Formula, Space group, System, Functional, Remark, Result
Au2 In1 Zr3(101), P4/mmm, 12.0 Å slab, v2-sregTM, -, WF 3.98 eV
B2 Ni3 Pd1(110), Fmm2, 7.5 Å slab, PET-OMat-S (machine-learned potential), "doubtful: the cells may differ in a second way, such as a distortion that only some of them made, so their differences needn't come from the stated change", surface energy per unit area 1.73 J/m2
Rh1 Sn2(101), I4/mcm, 6.4 Å slab, rev-vdW-DF2, doubtful: it includes the strain energy of another functional's geometry, surface energy per unit area 1.03 J/m2
Mo5 Ta1, P-3m1, -, GGA-PBEsol, -, lowest ω_opt(Γ) (< 0 if imaginary) 169.8 cm⁻¹
Nb13 Rh3, Amm2, "Pd at the Rh position (next to 11 Nb and 3 Rh), 1 in every 6 substituted", r²SCAN, -, density of states N(E) averaged over approximately EF ± 0.4 eV 0.817 states/eV per atom
Au1 Ca2 P1, Cm, -, PET-OMat-S (machine-learned potential), -, bulk modulus B 37 GPa
Al1 O6 Ru1 Sr1(11-20), P312, 5.0 Å slab, MACE-MPA-0 (machine-learned potential), -, surface energy per unit area 0.46 J/m2
BaZnO2, P3121, -, HISS, -, computed band gap Eg 4.77 eV
Al1 Co1 Cu1, F-43m, -, r²SCAN, -, lattice parameter along the a axis 5.480 angstrom
Mo1 S3 Te1 W1, Pm, -, r2SCAN+D3(BJ), doubtful, electron band mass 0.67 m0
Mn3 Na1 O6(010), C2/m, 12.6 Å slab, HISS, -, total magnetic moment per atom 0.93 Bohr magnetons per atom
ordered Sr4.5Ca0.5Si3, C2/m, "Sc at the Sr position (4-fold site), 1 in every 18 substituted", GGA-PBEsol, -, substitution energy E_sub 0.04 eV
ScCuGa2, Cmcm, -, r²SCAN, -, atomic volume 15.9 Å³/atom
Sc3InS, Pm-3m, -, LDA, -, density of states N(E) averaged over approximately EF ± 0.4 eV 0.628 states/eV per atom
CrIr2Rh, I4/mmm, "neutral Cr vacancy, 32-atom cell, from the pure elements", HSE, doubtful: it includes the strain energy of another functional's geometry, formation energy 2.10 eV
Ba3 O9 Pb1 Ti2, P-3m1, "neutral antisite Pb on the Ti sublattice, 30-atom simulation cell", DD-RSH-CAM, -, computed largest Eg near the Fermi energy 3.858 eV; computed energy of the lowest unoccupied state relative to the highest occupied state 3.858 eV
VHfTaO6, P42nm, "(100) surface, 9.5 Å film", HSE, -, nearest-neighbor distance averaged over all atoms 1.927 angstrom; geometric slab thickness excluding atomic radii 9.174 angstrom; minimum nearest-neighbour distance 1.827 angstrom
As1 Cd1 H1 K2, P2_1/m, "In at the Cd position, 1 in every 8 substituted", r²SCAN, -, substitution energy E_sub 0.86 eV
Ni1 Ru1 Sc2, Fm-3m, "Mg at the Sc position, 1 in every 16 substituted", GGA-PBEsol, -, density of states N(E) averaged over approximately EF ± 0.4 eV 0.436 states/eV per atom
Bi3 S6 Sb1, Cmc2_1, -, HSE, -, computed smallest direct gap 2.040 eV
CrB-type YSi, Cmcm, "(001) surface, 5.7 Å film", HSE, -, WF 3.09 eV
Pd3 Te2(110), Cmcm, 14.8 Å slab, r2SCAN+SOC, -, WF 4.73 eV
Be1 Cr4 Ru8 Sn3, Pm-3m, -, MACE-MPA-0 (machine-learned potential), not the ground state, bulk modulus B 189 GPa
Al4 Co1 Ni1 Ru2, P4/mmm, "Ir at the Ru position (site 1 of 2), 1 in every 8 substituted", MS-PBEl, doubtful: it includes the strain energy of another functional's geometry, substitution energy E_sub -0.49 eV
RuIr, Pmma, "(001) surface, 14.1 Å film", r2SCAN+rVV10, -, WF 5.44 eV
AuGaTe2, P1, "neutral Au vacancy (site 1 of 2), 32-atom cell", N12, -, computed energy of the lowest unoccupied state relative to the highest occupied state 0.000 eV
Ag1 Pt5 Zn6(010), Cmmm, 12.0 Å slab, r²SCAN, -, nearest-neighbor distance averaged over all atoms 2.640 angstrom; geometric slab thickness excluding atomic radii 10.40 angstrom; minimum nearest-neighbour distance 2.580 angstrom
LaRuIrP2, P4/nmm, "(100) surface, 6.3 Å film", r2SCAN+SOC, doubtful: it includes the strain energy of another functional's geometry, surface energy per unit area 1.52 J/m2
O6 Sb1 Sc1 Sr2, -, "(010) surface slab, thickness ~11 Å, Se replacing the outermost O atoms", GGA-PBEsol, -, computed smallest direct gap 0.613 eV
As6 In8 P1 Sb1, Fmm2, "Al at the In position (next to 2 As, 1 P and 1 Sb), 1 in every 16 substituted", PET-OMAD-S (machine-learned potential), -, substitution energy E_sub -0.39 eV
Cl1 Sb5 Se19 Y25, C2, -, r²SCAN, -, density of states N(E) averaged over approximately EF ± 0.4 eV 0.476 states/eV per atom
SrOsO3, C2/m, -, MS-B86bl, -, density of states N(E) averaged over approximately EF ± 0.2 eV 0.287 states/eV per atom